DFT results

Task: estimate the CCSD(T)//ωB97X-D3(BJ) result for the gas-phase dissociative ionization e⁻ + RuOI2 → RuOI⁺ + I + 2 e⁻ (remark: not checked against measurements; some of this molecule's thresholds have a large triples correction; a ground state's spin is unsure).
Answer: Eth (thermochemical, 0 K) 11.36 eV

Task: estimate the r2SCAN-D4//ωB97X-D3(BJ) result for the gas-phase DEA reaction POI + e⁻ → PO⁻ + I (remark: not checked against measurements).
Answer: Eth (thermochemical, 0 K) 1.16 eV

Task: estimate the ωB97M-V//ωB97X-D3(BJ) result for the gas-phase dissociative electron attachment e⁻ + MoH2Cl2 → MoH2Cl⁻ + Cl (remark: not checked against measurements).
Answer: Eth (thermochemical, 0 K) 1.99 eV

Q: What does r2SCAN-D4//ωB97X-D3(BJ) give for the gas-phase ion-pair formation e⁻ + tBuSH → tBu⁺ + SH⁻ + e⁻ (parent molecule: tert-butanethiol) (remark: not checked against measurements)?
A: The Eth (thermochemical, 0 K) is 7.32 eV.